formula, system, theory, remark, non-dissociative adsorption energy (negative if bound) [eV]
"amorphous HfO2 with 6.7 OH per nm², carrying the product of Ru(chd)(CO)3 → Ru(chd)(CO)2* + CO", "H2 adsorbed, 1.19 nm² cell", r2SCAN+rVV10, not checked against measurements; one patch of a glass that a learned potential made, -0.10